Task: estimate the ωB97M-V/C-PCM//B3LYP-D4 result for the aqueous cleavage of the Si-Cl bond of Si(OSiH3)3-Cl (a cluster model of SiO2 with leftover Cl) by water (helped by HF) (with 3 extra explicit water molecules and 1 M etchant, via an associative route) (remark: this method missed its lab check; in ωB97M-V/SMD it lies below a neighboring minimum, so is no barrier from that side).
Answer: relative Gibbs energy of TS2 (Si-Cl cleavage and H transfer, 25 °C, separated reactants = 0) 52.8 kJ/mol

Task: estimate the ωB97M-V/SMD//B3LYP-D4 result for the cleavage of the Si–Si bond in the Si cluster model SiH2(SiH3)-SiH3 by aqueous F⁻ (with 3 extra explicit water molecules and 1 M etchant, via an associative route) (remark: this method missed its lab check; no saddle was found, so a constrained structure stands in for it).
Answer: Gibbs free energy of TS2 (Si–Si bond cleavage) relative to the separated reactants at 25 °C 98.0 kJ/mol

Task: estimate the LC-ωPBE-D3(BJ)/SMD//B3LYP-D4 result for the rupture of the Si–O linkage of SiH3-OH by the F⁻ anion with water as solvent (with 3 extra explicit water molecules and 1 M etchant, via an associative route) (remark: this method missed its lab check; no saddle was found, so a constrained structure stands in for it).
Answer: relative Gibbs energy of TS2 (Si-O cleavage and H transfer, 25 °C, separated reactants = 0) 86.7 kJ/mol

Task: estimate the ωB97M-V/SMD//B3LYP-D4 result for the aqueous cleavage of the Si-N bond of Si(NH2)3-NHSi(NH2)3 (a cluster model of silicon nitride) by HF2⁻ (3 further explicit waters, etchant at 1 mol/L, associative path) (remark: this method missed its lab check; in ωB97M-V/SMD it lies below a neighboring minimum, so is no barrier from that side).
Answer: Gibbs energy ΔG of transition state 2 (transfer of hydrogen) relative to the infinitely separated reactants at 25 °C 22.3 kJ/mol

Task: estimate the ωB97M-V/C-PCM//B3LYP-D4 result for the aqueous cleavage of the Si-P bond of SiH2(OH)-PH2 (a cluster model of phosphorus-doped silicon) by HF (with 3 extra explicit water molecules and 1 M etchant, via an associative route) (remark: this method missed its lab check; in ωB97M-V/SMD it lies below a neighboring minimum, so is no barrier from that side).
Answer: relative Gibbs energy of TS2 (Si-P cleavage and H transfer, 25 °C, separated reactants = 0) 53.4 kJ/mol

Task: estimate the ωB97M-V/C-PCM//B3LYP-D4 result for the aqueous cleavage of the Si-Ge bond of SiH2(OH)-Ge(SiH3)3 (a cluster model of SiGe) by HF (3 further explicit waters, etchant at 1 mol/L, associative path) (remark: this method missed its lab check; in ωB97M-V/SMD it lies below a neighboring minimum, so is no barrier from that side; the vibrations don't confirm a saddle).
Answer: Gibbs free energy change ΔG on going from the separated reactants to the second TS (Si–Ge scission) at 25 °C 53.2 kJ/mol

Q: What does LC-ωPBE-D3(BJ)/SMD//B3LYP-D4 give for the aqueous cleavage of the Si-C bond of Si(CH3)3-CH3 (a cluster model of a low-k organosilicate) by water (3 further explicit waters, in pure water, dissociative path) (remark: this method missed its lab check; no saddle was found, so a constrained structure stands in for it)?
A: The relative Gibbs energy of TS2 (Si-O formation and H transfer, 25 °C, separated reactants = 0) is 212.4 kJ/mol.

Task: estimate the PBE0-D3(BJ)/SMD//B3LYP-D4 result for aqueous Ge-O scission with HBr as the etching species (Ge(OH)3-OGe(OH)3 cluster for GeO2) (associative route in 1 M pre-associated etchant with 3 extra explicit solvent waters) (remark: this method missed its lab check; in ωB97M-V/SMD it lies below a neighboring minimum, so is no barrier from that side).
Answer: Gibbs energy ΔG of transition state 2 (transfer of hydrogen) relative to the infinitely separated reactants at 25 °C 18.8 kJ/mol

Task: estimate the PBE0-D3(BJ)/SMD//B3LYP-D4 result for the aqueous cleavage of the Ge-Ge bond of GeH2(GeH3)-GeH3 (a cluster model of germanium) by NH3 (3 further explicit waters, etchant at 1 mol/L, direct path with no adduct) (remark: this method missed its lab check; no saddle was found, so a constrained structure stands in for it).
Answer: Gibbs free energy of TS2 (Ge–O bond formation) relative to the separated reactants at 25 °C 145.5 kJ/mol

Task: estimate the ωB97M-V/C-PCM//B3LYP-D4 result for the aqueous cleavage of the B-O bond of B(OH)2-OSi(OH)3 (a cluster model of borosilicate glass) by H2F3⁻ (3 further explicit waters, etchant at 1 mol/L, associative path) (remark: this method missed its lab check; in ωB97M-V/SMD it lies below a neighboring minimum, so is no barrier from that side).
Answer: Gibbs energy ΔG of transition state 2 (transfer of hydrogen) relative to the infinitely separated reactants at 25 °C 30.2 kJ/mol

Task: estimate the r2SCAN-D4/SMD//B3LYP-D4 result for the cleavage of the Si-N bond in Si(NH2)2(OH)-NHSiH3 (Si3N4 cluster model) by aqueous HF in the presence of HCl (associative route in 1 M pre-associated etchant with 3 extra explicit solvent waters) (remark: this method missed its lab check; the vibrations don't confirm a saddle).
Answer: Gibbs free energy of TS2 (Si–O bond formation) relative to the separated reactants at 25 °C -80.1 kJ/mol

Q: What does ωB97M-V/SMD//B3LYP-D4 give for the aqueous cleavage of the Si-Ge bond of SiH(GeH3)(SiH3)-GeH3 (a cluster model of SiGe) by HF2⁻ (3 further explicit waters, etchant at 1 mol/L, associative path) (remark: this method missed its lab check; no saddle was found, so a constrained structure stands in for it)?
A: The Gibbs free energy change ΔG on going from the separated reactants to the second TS (Si–Ge scission) at 25 °C is 89.4 kJ/mol.